Calculated properties

r²SCAN run on TiAl₃ (titanium trialuminide) in I4/mmm, N bound to the Al vacancy, energetically most favorable Al site, N adjacent to 3 Al and 2 Ti (remark: rough, from a coarse k-mesh) finished: relaxation volume = -0.1 Å³
HSE06 on r²SCAN geometries run on SiGe (space group F-43m) doped with 7.3×10²⁰ cm⁻³ P occupying 3.12% of the Ge sublattice, ordered alloy, neutral dopants in a periodic supercell, undoped r2SCAN lattice parameters, without SOC (remark: not checked against measurements) finished: Fermi level above the conduction band edge (undoped host with as many electrons in rigid bands) = 0.242 eV, density of states at the Fermi level (undoped host with as many electrons in rigid bands) = 4.8e+21 per eV per cm³
CCSD(T)//ωB97X-D3(BJ) run on gaseous RuHF3, name: trifluorohydridoruthenium (remark: not checked against measurements; a ground state's spin is unsure) finished: vertical ionization energy = 10.75 eV, adiabatic ionization energy = 10.53 eV, vertical electron affinity = 1.58 eV, adiabatic electron affinity = 3.28 eV
r²SCAN+rVV10 run on Cl-covered Ru(0001) (1.0 Cl atoms per nm² on the terrace), etch step *RuO2 + *Cl → RuO2Cl(g) (the Ru is an adatom, and takes Cl from the terrace), surface area of 1.01 nm² per cell (remark: not checked against measurements; a structure isn't fully relaxed; the open-shell product is less sure) finished: overall barrier (largest rise from any state to a later one, desorption included) = 5.67 eV